Computed values

- monoclinic MgTeO₄ (space group #13): HSE06 hybrid DFT high-frequency dielectric constant ε_∞ 3.46, refractive index (RI) 1.86, optical birefringence 0.152, sub-bandgap reflectance 0.091, electronic polarisability 7.11 Å³ per formula unit
- awaruite (Ni₃Fe): r2SCAN meta-GGA (remark: without LO-TO splitting) highest Γ-point phonon frequency 291 cm⁻¹
- Na4MgSi2Se6 (space group C2): r2SCAN meta-GGA (remark: signs depend on the cell's orientation) piezoelectric modulus d14 -0.5 pC/N, piezoelectric modulus d16 3.1 pC/N, piezoelectric modulus d21 -0.2 pC/N, piezoelectric modulus d22 0.7 pC/N, piezoelectric modulus d23 -0.8 pC/N, piezoelectric modulus d25 -0.8 pC/N
- chalcopyrite copper gallium ditelluride: r²SCAN+rVV10 centroid of the Cu-projected phonon DOS 131 cm⁻¹, centroid of the Ga-projected phonon DOS 163 cm⁻¹, centroid of the Te-projected phonon DOS 121 cm⁻¹